compound, system, method, remark, result
neutral hydrolysis of the Si–C bond of the SiC or SiCO model cluster Si(OH)₃-CH₂SiH₃ in water, "+2 explicit H2O, pure H2O, direct, no adduct", DLPNO-CCSD(T)/CBS//B3LYP-D4 plus ωB97M-V/SMD solvation, this method missed its lab check, largest free energy barrier at 25 °C measured from the reactants or any preceding minimum 202.6 kJ mol⁻¹; common logarithm of the transition-state theory (TST) rate per bond per second in pure water at 25 °C -22.7
aqueous cleavage of the Si-O bond of Si(OH)3-OPO(OH)2 (a cluster model of phosphosilicate glass) by HF with H3O⁺, "associative mechanism, 3 additional explicit waters, preformed etchant complex at 1 mol/L", LC-ωPBE-D3(BJ)/SMD//B3LYP-D4, this method missed its lab check, largest free energy barrier at 25 °C measured from the reactants or any preceding minimum 34.6 kJ mol⁻¹; log10 of the Eyring rate constant per bond (s⁻¹) at 25 °C and 1 M preassociated etchant 6.7
Si-C bond-breaking step in wet etching of low-k OSG (modeled by the SiF₃-CH₃ cluster) by aqueous F⁻, "2 additional explicit water molecules, 1 M etchant, associative mechanism", DLPNO-CCSD(T)/CBS//B3LYP-D4 plus ωB97M-V/SMD solvation, this method missed its lab check, largest free energy barrier at 25 °C measured from the reactants or any preceding minimum 138.7 kJ mol⁻¹; log10 of the Eyring rate constant per bond (s⁻¹) at 25 °C and 1 M etchant -11.5
the aqueous cleavage of the Si-O bond of Si(CH3)2(OH)-OSiH3 (a cluster model of a low-k organosilicate) by HF, "3 further explicit waters, etchant at 1 mol/L, an alternative to the lowest path found, associative path", ωB97M-V/C-PCM//B3LYP-D4, this method missed its lab check, largest free energy barrier at 25 °C measured from the reactants or any preceding minimum 92.8 kJ mol⁻¹
reaction in which aqueous F⁻ cleaves the Si-H bond of Si(OH)₂F-H, "associative alternative to the lowest reaction path identified, at 1 M etchant with 3 more explicit waters", LC-ωPBE-D3(BJ)/SMD//B3LYP-D4, this method missed its lab check, largest free energy barrier at 25 °C measured from the reactants or any preceding minimum 97.6 kJ mol⁻¹
"cleavage of the Si–O bond in Si(OSiH₃)₂(CH₃)-OSiH₃, a molecular model of low-k organosilicate glass, by the HF₂⁻ ion in water", "3 additional explicit water molecules, 1 M etchant, associative mechanism", r2SCAN-D4/SMD//B3LYP-D4, this method missed its lab check, largest free energy barrier at 25 °C measured from the reactants or any preceding minimum 61.3 kJ mol⁻¹; log10 of the Eyring rate constant per bond (s⁻¹) at 25 °C and 1 M etchant 2.1
H₃PO₄-promoted Si–N hydrolysis of the silicon nitride model cluster Si(NH₂)F₂-NHSiH₃ in water, "3 additional explicit water molecules, 1 M etchant, associative mechanism", r2SCAN-D4/SMD//B3LYP-D4, "this method missed its lab check; probably overstates the barrier, as another protonated group would leave first; ωB97M-V's Si-N barriers are far below those from measured etch rates", largest free energy barrier at 25 °C measured from the reactants or any preceding minimum 58.8 kJ mol⁻¹; log10 of the Eyring rate constant per bond (s⁻¹) at 25 °C and 1 M etchant 2.5
the aqueous cleavage of the Si-N bond of Si(NHSiH3)3-NH2 (a cluster model of silicon nitride) by H3PO4, "3 further explicit waters, etchant at 1 mol/L, associative path", LC-ωPBE-D3(BJ)/SMD//B3LYP-D4, this method missed its lab check; ωB97M-V's Si-N barriers are far below those from measured etch rates, largest free energy barrier at 25 °C measured from the reactants or any preceding minimum 32.6 kJ mol⁻¹; log10 of the Eyring rate constant per bond (s⁻¹) at 25 °C and 1 M etchant 7.1
Ge–H bond-breaking reaction of SiGe with HF in aqueous media (cluster model: GeH₂(SiH₃)–H), "explicit solvation by 3 extra waters, 1 molar etchant, direct channel, not via an adduct", PBE0-D3(BJ)/SMD//B3LYP-D4, this method missed its lab check; ωB97M-V's barriers for Ge and SiGe are far above those from measured etch rates, largest free energy barrier at 25 °C measured from the reactants or any preceding minimum 141.8 kJ mol⁻¹; log10 of the Eyring rate constant per bond (s⁻¹) at 25 °C and 1 M etchant -12.0
reaction in which aqueous F⁻ cleaves the Ge-H bond of Ge(OH)₃-H, "associative alternative to the lowest reaction path identified, at 1 M etchant with 3 more explicit waters", PBE0-D3(BJ)/SMD//B3LYP-D4, this method missed its lab check; ωB97M-V's barriers for Ge and SiGe are far above those from measured etch rates, largest free energy barrier at 25 °C measured from the reactants or any preceding minimum 148.6 kJ mol⁻¹
aqueous cleavage of the Si-N bond of Si(SiH3)2(NH2)-NHSiH3 (a cluster model of silicon-rich nitride) by acid hydrolysis with H3O⁺, "3 additional explicit water molecules, 1 M etchant, associative mechanism", LC-ωPBE-D3(BJ)/SMD//B3LYP-D4, this method missed its lab check; ωB97M-V's Si-N barriers are far below those from measured etch rates, largest free energy barrier at 25 °C measured from the reactants or any preceding minimum 28.1 kJ mol⁻¹; log10 of the Eyring rate constant per bond (s⁻¹) at 25 °C and 1 M etchant 7.9
cleavage of the Ge–Ge bond in the Ge cluster model Ge(OH)₃-GeH₃ by aqueous HF₂⁻, "3 additional explicit water molecules, 1 M etchant, associative mechanism", r2SCAN-D4/SMD//B3LYP-D4, this method missed its lab check; ωB97M-V's barriers for Ge and SiGe are far above those from measured etch rates, largest free energy barrier at 25 °C measured from the reactants or any preceding minimum 124.9 kJ mol⁻¹; log10 of the Eyring rate constant per bond (s⁻¹) at 25 °C and 1 M etchant -9.1
aqueous cleavage of the Si-Si bond of SiH3-SiH3 (a cluster model of silicon) by HF2⁻ with NH4⁺, "associative mechanism, 3 additional explicit waters, preformed etchant complex at 1 mol/L", ωB97M-V/SMD//B3LYP-D4, this method missed its lab check, largest free energy barrier at 25 °C measured from the reactants or any preceding minimum 103.0 kJ mol⁻¹; log10 of the Eyring rate constant per bond (s⁻¹) at 25 °C and 1 M preassociated etchant -5.3
aqueous cleavage of the Si-O bond of Si(CH3)2(OSi(CH3)3)-OSi(CH3)3 by acid hydrolysis with H3O⁺, "associative alternative to the lowest reaction path identified, at 1 M etchant with 3 more explicit waters", ωB97M-V/C-PCM//B3LYP-D4, "this method missed its lab check; probably too high, as the hydronium must stay beside the bond", largest free energy barrier at 25 °C measured from the reactants or any preceding minimum 97.9 kJ mol⁻¹
"aqueous Sc(OH)₂(H₂O)-OSc(OH)₂(H₂O) + H₂O₂ reaction (Sc–O cleaved, etchant O–O bond preserved, Sc₂O₃ cluster model)", "3 additional explicit water molecules, 1 M etchant, pathway in which the metal first binds the incoming group", LC-ωPBE-D3(BJ)/SMD//B3LYP-D4, "this method missed its lab check; the metal has fewer neighbors than in many solids, so may react far more easily than its film; the metal may hold too few waters; ωB97M-V's barriers on metals are below measured ones; forms with a further bridge, which can be much lower, were left out", largest free energy barrier at 25 °C measured from the reactants or any preceding minimum 43.2 kJ mol⁻¹; log10 of the Eyring rate constant per bond (s⁻¹) at 25 °C and 1 M etchant 5.2
Si–N scission of a water-solvated silicon nitride cluster (Si(NH₂)₂(OH)-NH₂) by HF in combination with the H₃O⁺ cation, "associative mechanism, 3 additional explicit waters, preformed etchant complex at 1 mol/L", DLPNO-CCSD(T)/CBS//B3LYP-D4 plus ωB97M-V/SMD solvation, "this method missed its lab check; another path, with a much lower barrier, may be taken instead; ωB97M-V's Si-N barriers are far below those from measured etch rates", largest free energy barrier at 25 °C measured from the reactants or any preceding minimum 50.4 kJ mol⁻¹; log10 of the Eyring rate constant per bond (s⁻¹) at 25 °C and 1 M preassociated etchant 4.0
Si–N bond-breaking reaction between HF and Si(NH₂)₂F-NHSiH₃ (silicon nitride in the cluster approximation) under aqueous conditions, "3 additional explicit water molecules, 1 M etchant, associative mechanism", LC-ωPBE-D3(BJ)/SMD//B3LYP-D4, "this method missed its lab check; probably overstates the barrier, as another protonated group would leave first; another path, with a much lower barrier, may be taken instead; ωB97M-V's Si-N barriers are far below those from measured etch rates", largest free energy barrier at 25 °C measured from the reactants or any preceding minimum 58.8 kJ mol⁻¹; log10 of the Eyring rate constant per bond (s⁻¹) at 25 °C and 1 M etchant 2.5
Si-N bond-breaking reaction in wet etching of silicon nitride (modeled as a SiF₃-N(SiH₃)₂ cluster) by aqueous OH⁻ with N(CH₃)₄⁺, "3 additional explicit water molecules, 1 M preassociated etchant, alternative associative pathway, not the lowest path found", LC-ωPBE-D3(BJ)/SMD//B3LYP-D4, "this method missed its lab check; rough, as a constrained structure stands in for a saddle; ωB97M-V's Si-N barriers are far below those from measured etch rates", largest free energy barrier at 25 °C measured from the reactants or any preceding minimum 83.4 kJ mol⁻¹
the aqueous cleavage of the Ga-P bond of Ga(OH)2(H2O)-PH2 (a cluster model of GaP) by acetic acid, "3 further explicit waters, etchant at 1 mol/L, an alternative to the lowest path found, a path on which the metal first binds the new group", PBE0-D3(BJ)/SMD//B3LYP-D4, "this method missed its lab check; the metal has fewer neighbors than in many solids, so may react far more easily than its film; the metal may hold too few waters; ωB97M-V's barriers on metals are below measured ones", largest free energy barrier at 25 °C measured from the reactants or any preceding minimum 65.6 kJ mol⁻¹
Si–Cl bond-breaking reaction of Si(OH)₃-Cl with HF in water, "associative alternative to the lowest reaction path identified, at 1 M etchant with 3 more explicit waters", PBE0-D3(BJ)/SMD//B3LYP-D4, this method missed its lab check, largest free energy barrier at 25 °C measured from the reactants or any preceding minimum 50.1 kJ mol⁻¹
water-induced Si–O bond scission in aqueous Si(OH)₂F-OSiH₃ (a molecular model of SiO₂), "3 additional explicit water molecules, pure water, associative mechanism", ωB97M-V/SMD//B3LYP-D4, this method missed its lab check, largest free energy barrier at 25 °C measured from the reactants or any preceding minimum 51.7 kJ mol⁻¹; common logarithm of the transition-state theory (TST) rate per bond per second in pure water at 25 °C 3.7
"aqueous cleavage of the Si-Si bond of SiH-Si at a corner of a ten-atom cage cut from silicon and capped with H, as on a (111) face (a cluster model of silicon) by F⁻", "3 additional explicit water molecules, 1 M etchant, associative mechanism", PBE0-D3(BJ)/SMD//B3LYP-D4, this method missed its lab check, largest free energy barrier at 25 °C measured from the reactants or any preceding minimum 116.5 kJ mol⁻¹; log10 of the Eyring rate constant per bond (s⁻¹) at 25 °C and 1 M etchant -7.6
the aqueous cleavage of the Si-Ge bond of SiH2(GeH3)-GeH3 (a cluster model of SiGe) by acid hydrolysis with H3O⁺, "3 further explicit waters, etchant at 1 mol/L, direct path with no adduct", LC-ωPBE-D3(BJ)/SMD//B3LYP-D4, "this method missed its lab check; probably too high, as the hydronium must stay beside the bond; ωB97M-V's barriers for Ge and SiGe are far above those from measured etch rates", largest free energy barrier at 25 °C measured from the reactants or any preceding minimum 177.4 kJ mol⁻¹; log10 of the Eyring rate constant per bond (s⁻¹) at 25 °C and 1 M etchant -18.3
Zr-O bond-breaking reaction in aqueous etching of Zr silicate by the F⁻ ion (cluster model Zr(OH)₃-OSi(OH)₃), "3 additional explicit water molecules, 1 M etchant, pathway in which the metal first binds the incoming group", PBE0-D3(BJ)/SMD//B3LYP-D4, "this method missed its lab check; the metal has fewer neighbors than in many solids, so may react far more easily than its film; the metal may hold too few waters; ωB97M-V's barriers on metals are below measured ones; forms with a further bridge, which can be much lower, were left out", largest free energy barrier at 25 °C measured from the reactants or any preceding minimum 42.5 kJ mol⁻¹; log10 of the Eyring rate constant per bond (s⁻¹) at 25 °C and 1 M etchant 5.3